DFT results

Formula	System	Functional	Remark	Infrared intensity (per cell, field normal to the surface) [km/mol]
amorphous InGaZnO4 with 6.9 OH per nm²	band of the bend of OH bonded to Ga and In (the 2nd highest in wavenumber of 3 such; one mode per cell) at the reacting site after the step O-H* + AlMe3 → O-AlMe2* + CH4, 1.2 nm² cell	PBEsol	not checked against measurements; one small patch, and a learned potential made the glass; the product may have lower forms	29
hydroxylated α-cristobalite SiO2(101) (single silanols, 4.9 OH/nm²)	band of the symmetric C-H stretch of CH3 bonded to Si (3 modes per cell) at the reacting site before the step O-SiMe3* + HfCl4 → O-HfCl3* + SiMe3Cl (earlier: SiMe3(NMe2) binds at O-H and loses NMe2 as HNMe2), slab model with a cell area of 1.6 nm²	PBEsol	not checked against measurements	1.6